Simulation summary

* cubic CsCdCl3 (Pm-3m, #221), (001) biaxial strain, ε = +4.5%: PBEsol+D3 energy relative to the unstrained cell 21.83 meV/atom, mean in-plane stress, positive in tension 2.733 GPa
* WSe3 (Im-3, #204), (001) biaxial strain, ε = -2%: r2SCAN energy relative to the unstrained cell 11.27 meV/atom, mean in-plane stress, positive in tension -4.348 GPa
* C (Fd-3m), -1.5% biaxial strain in the (110) plane: GFN1-xTB (tight binding) energy relative to the unstrained cell 11.11 meV/atom, mean in-plane stress, positive in tension -21.85 GPa
* GaAl2BP4 (R3m, #160), (0001) biaxial strain, ε = +2.4%: GFN1-xTB (tight binding) energy relative to the unstrained cell 11.38 meV/atom, mean in-plane stress, positive in tension 3.755 GPa
* GeSi7 (P3m1), -0.5% biaxial strain in the (10-10) plane: LDA energy relative to the unstrained cell 0.695 meV/atom, mean in-plane stress, positive in tension -1.088 GPa
* TaNi5 (P-62m), -4.5% uniaxial strain along [0001], other dimensions held: EAM (force field) energy relative to the unstrained cell 21.03 meV/atom, uniaxial stress, positive in tension -12.82 GPa
* K3AlP2 (Ibam, #72), (001) biaxial strain, ε = +0.8%: PBEsol energy relative to the unstrained cell 0.518 meV/atom, mean in-plane stress, positive in tension 0.361 GPa
* Ga2AlN2P (Imm2, #44), (001) biaxial strain, ε = +1.6%: PBEsol energy relative to the unstrained cell 3.820 meV/atom, mean in-plane stress, positive in tension 2.942 GPa